{"formula": "GaSb", "sg": "F-43m", "case": "S on Sb's site at the Ga core of the 90° Shockley partial, Burgers vector 1/6⟨112⟩, line along ⟨110⟩, glide plane (111), core structure: glide set, with the double-period reconstruction, one defect per 17.3 Å of line", "xc": "r2SCAN", "remark": "this method missed its lab check in Si; includes the potential of a charged line, which depends on the cell", "defect–dislocation binding energy at EF = EV + 0.07 eV, positive for attraction [eV]": 0.66, "defect–dislocation binding energy at EF = EV + 0.37 eV, positive for attraction [eV]": 0.66}
{"formula": "carbon", "sg": "Fd-3m, No. 227", "case": "sulfur impurity on a carbon site at a pure-edge Lomer dislocation, Burgers vector 1/2⟨110⟩, line along ⟨110⟩, glide plane (001), core structure: 5/7 ring, one defect per 10.1 Å of line", "xc": "r2SCAN", "remark": "this method missed its lab check in Si; the crystal between the cell's cores is strongly sheared", "defect–dislocation binding energy at EF = EV + 0.05 eV, positive for attraction [eV]": 3.41, "defect–dislocation binding energy at EF = EV + 3.5 eV, positive for attraction [eV]": 7.21}